DFT results

At the optB88-vdW//rev-vdW-DF2 level, the reaction Al(CH3)2* → Al(CH3)* + CH3* on Rh(111) (remark: this method puts whole depositions too far uphill) shows a reaction energy with each species adsorbed separately of -0.13 eV.

According to ωB97M-V//PBE0-D3(BJ), the gas-phase reaction Ir(thd)(chd) → Ir(thd) + chd (chd: 1,3-cyclohexadiene, thd: 2,2,6,6-tetramethyl-3,5-heptanedionato) (remark: not checked against measurements) has a reaction enthalpy for bond cleavage at 298 K of 403.9 kJ mol⁻¹, a ΔG (298 K, 1 bar) of 345 kJ mol⁻¹, a ΔG (500 K, 1 bar) of 303 kJ mol⁻¹ and a ΔG (700 K, 1 bar) of 261 kJ mol⁻¹.

According to HSE06, a Pt$_{\mathrm{i}}$ center in quartz (SiO$_2$) (P3$_2$21) (charge -1, spin 1/2, about C1 symmetry, nucleus: O with 2 Si at 1.60 to 1.63 Å, 3.17 Å from the atom with the most spin) (remark: this charge is never the stable one) has a site-projected net spin of p character (PAW sphere) of 0.009 electrons.

At the harmonic transition-state theory on optB88-vdW//rev-vdW-DF2 level, scission of surface-bound CCCCC into surface-bound CCCC and a carbon adatom on the Al termination of Al$_3$Ti(110) (remark: the same calculation in rev-vdW-DF2 missed its lab check on barriers) shows a log10 k$_f$(200 °C) in s⁻¹ of 2.7, a log10 k$_f$(300 °C) in s⁻¹ of 4.5, a log10 k$_f$(400 °C) in s⁻¹ of 5.8 and a 300 °C reverse rate constant per site at unit coverages, log10(k/s⁻¹) of 9.6.

According to rev-vdW-DF2, CH$_3$N(C)CH$_2$* on Co(0001) has a nearest surface Co distance from adsorbate C of 1.84 angstrom, a nearest surface Co distance from adsorbate N of 2.11 angstrom, a length of the longest C-N bond within the adsorbed species of 1.48 angstrom and an intra-adsorbate C–H bond length of 1.10 angstrom.

At the HSE06 level, migration of the Cr interstitial in aluminum nitride AlN (path: the lowest for long-range travel within one plane, charge 0) (remark: a change of spin could lower the barrier; the supercell may bias an open shell's anisotropy; not checked against measurements) shows a minimum eigenvalue of ΔP$_{ij}$ = P$_{ij}$(saddle) − ⟨P$_{ij}$(ground state)⟩, averaged over orientations, P being the elastic dipole tensor (positive for expansion) of 2.7 eV, a middle eigenvalue of ΔP = P$_{saddle}$ − ⟨P$_{ground}$ state⟩, with ⟨ ⟩ the average over orientations (positive for lattice expansion) of 6.8 eV and a largest principal value of the saddle-point elastic dipole tensor relative to the orientationally averaged ground-state dipole tensor (positive for lattice expansion) of 26.5 eV.

According to r2SCAN, an O atom (bonded to 3 In and 1 Zn at 1.94 to 2.19 Å) in amorphous In-Zn-O with In:Zn = 1:1 (pristine, quenched model 3) (remark: such values missed their lab check; a learned potential made the glass) has a ¹⁷O quadrupolar coupling constant C_Q of 2.25 MHz and a η (EFG) of 0.49.

According to ωB97M-V/C-PCM//B3LYP-D4, the aqueous cleavage of the Si-Si bond of Si(SiH3)(PH2)(OH)-SiH3 (a cluster model of silicon with phosphorus) by F⁻ (plus 3 explicit H2O, etchant conc. 1 M, proceeding associatively) (remark: this method missed its lab check; the change with temperature is unreliable) has a log10 of the per-bond transition state theory rate in s⁻¹ at 80 °C in 1 M etchant of 2.6.